CaZrP2O8 (C2/m, monoclinic); r²SCAN+D3(BJ) (remark: doubtful); direction-averaged hole mass m_h (harmonic mean) 3.424 m0
ZnO (P3m1, trigonal), biaxial ε_∥ = -2.4%, (0001) plane; HSE06; calculated direct gap E_g,dir 2.425 eV; ΔE vs. the undeformed cell 11.09 meV per atom; average of the two in-plane principal stresses (tension taken as positive) -6.271 GPa [lab value: unstrained ZnO (wurtzite, P63mc): band gap 3.2 eV]
NiPd5 (Cmmm); r²SCAN; net magnetization 0.46 μ_B/atom
NaAu (Fm-3m, cubic); HSE06; crystal density 6.631 g/cm^3; average nearest-neighbor distance 3.020 angstrom; cell length a 6.040 angstrom; average distance from the Na site to its 6 nearest neighbors 3.020 angstrom